Computed values

1. Rb<sub>5</sub>AuO<sub>2</sub>Se (P4/mmm): PBEsol G<sub>H</sub> 10.41 GPa, aggregate Young's modulus Y (VRH) 27.26 GPa, C11 43.79 GPa, C12 7.68 GPa, C13 13.40 GPa
2. Sc2RuIr (Fm-3m): MACE-MPA-0 (machine-learned potential) G<sub>H</sub> 81.83 GPa, aggregate Young's modulus Y (VRH) 210.3 GPa, C11 302.1 GPa, C12 93.07 GPa, C44 69.42 GPa, Poisson's ratio from the Hill-averaged bulk and shear moduli 0.285
3. NaVCoP<sub>2</sub> (I-4m2): MACE-MPA-0 (machine-learned potential) G<sub>H</sub> 44.06 GPa, aggregate Young's modulus Y (VRH) 105.6 GPa, C11 129.4 GPa, C12 46.65 GPa, C13 28.68 GPa, C33 79.26 GPa
4. Cs2CeCl6 (Fm-3m): PBEsol+U G<sub>H</sub> 5.03 GPa, aggregate Young's modulus Y (VRH) 12.98 GPa, C44 6.07 GPa, Poisson's ratio from the Hill-averaged bulk and shear moduli 0.290, longitudinal wave speed c<sub>L</sub> in a polycrystal 2.201 km/s
5. Ti<sub>2</sub>MnRh<sub>2</sub>CuGa<sub>2</sub> (P-4m2): PET-OMat-S (machine-learned potential) G<sub>H</sub> 71.31 GPa, aggregate Young's modulus Y (VRH) 187.8 GPa, C11 280.7 GPa, C12 96.30 GPa, C13 140.3 GPa, C33 220.7 GPa
6. CdPbCl<sub>6</sub> (R-3): PBEsol G<sub>H</sub> 12.56 GPa, aggregate Young's modulus Y (VRH) 31.87 GPa, C11 34.70 GPa, C12 10.87 GPa, C13 18.76 GPa
7. Ba<sub>3</sub>Al<sub>2</sub>GeSi (C2/m): PET-OMat-S (machine-learned potential) G<sub>H</sub> 18.71 GPa, aggregate Young's modulus Y (VRH) 47.19 GPa, highest phonon frequency at q = 0 for the cell used in the calculation 355.2 1/cm, energy relative to the ordered Imm2 structure 0.013 meV atom⁻¹, Poisson's ratio from the Hill-averaged bulk and shear moduli 0.261, longitudinal wave speed c<sub>L</sub> in a polycrystal 3.716 km/s
8. Mn5Pd (P-62m): SevenNet-l3i5 (machine-learned potential) G<sub>H</sub> 77.51 GPa, aggregate Young's modulus Y (VRH) 212.8 GPa, C11 382.7 GPa, C12 256.2 GPa, C13 189.7 GPa, C33 478.6 GPa
9. Cs<sub>2</sub>KVBr<sub>6</sub> (Fm-3m): MACE-MPA-0 (machine-learned potential) G<sub>H</sub> 3.33 GPa, aggregate Young's modulus Y (VRH) 9.19 GPa, C11 28.44 GPa, C12 5.23 GPa, C44 0.92 GPa, Poisson's ratio from the Hill-averaged bulk and shear moduli 0.382
10. NaTaO<sub>2</sub> (P6<sub>3</sub>/mmc): LDA G<sub>H</sub> 122.6 GPa, aggregate Young's modulus Y (VRH) 299.4 GPa, C11 437.1 GPa, C12 121.0 GPa, C13 68.33 GPa
11. TaIrCo<sub>4</sub> (F-43m): LDA (remark: doubtful) G<sub>H</sub> 132.6 GPa, aggregate Young's modulus Y (VRH) 345.1 GPa, C11 464.0 GPa, C12 201.7 GPa, C44 133.6 GPa, E<sub>MAE</sub> (easy axis > 0) 0.000 meV atom⁻¹
12. In<sub>2</sub>CrO<sub>6</sub> (I-42m), lattice parameters set to In<sub>2</sub>MoO<sub>6</sub> values: PBEsol G<sub>H</sub> 38.58 GPa, aggregate Young's modulus Y (VRH) 103.8 GPa, C11 159.9 GPa, C12 103.0 GPa, C13 72.05 GPa
13. AgBa<sub>2</sub>Fe<sub>2</sub>N<sub>3</sub> (Cc): MACE-MPA-0 (machine-learned potential) G<sub>H</sub> 24.32 GPa, aggregate Young's modulus Y (VRH) 64.08 GPa, Poisson's ratio from the Hill-averaged bulk and shear moduli 0.317, longitudinal wave speed c<sub>L</sub> in a polycrystal 3.816 km/s, polycrystalline transverse sound velocity 1.974 km/s, elastic-constant Debye temperature T<sub>D</sub> 251.8 K
14. Nb<sub>4</sub>CrMoB<sub>4</sub> (P4/m): PET-OMat-S (machine-learned potential) G<sub>H</sub> 175.2 GPa, aggregate Young's modulus Y (VRH) 426.8 GPa, C11 490.1 GPa, C12 123.1 GPa, C13 152.6 GPa, C33 432.7 GPa
15. Sc<sub>2</sub>IrCo (I4<sub>1</sub>/amd): PET-OMat-S (machine-learned potential) G<sub>H</sub> 64.98 GPa, aggregate Young's modulus Y (VRH) 168.2 GPa, highest phonon frequency at q = 0 for the cell used in the calculation 334.9 1/cm, energy relative to the P4/mmm ordering with 67% unlike pairs 3.653 meV atom⁻¹, Poisson's ratio from the Hill-averaged bulk and shear moduli 0.294, longitudinal wave speed c<sub>L</sub> in a polycrystal 5.039 km/s
16. ordered CdS<sub>0.5</sub>Te<sub>0.5</sub> (Pmc2<sub>1</sub>): r²SCAN G<sub>H</sub> 14.99 GPa, aggregate Young's modulus Y (VRH) 40.82 GPa, Poisson's ratio from the Hill-averaged bulk and shear moduli 0.362, longitudinal wave speed c<sub>L</sub> in a polycrystal 3.611 km/s, polycrystalline transverse sound velocity 1.679 km/s